First-principles data

Compound & Space group & Method & Calculated widest gap in the density of states around EF [eV] & Calculated gap between the highest occupied and lowest unoccupied levels [eV] \\
\hline
Mg2ZnBN3 & P63/mmc & PBEsol & 0.870 & 0.870 \\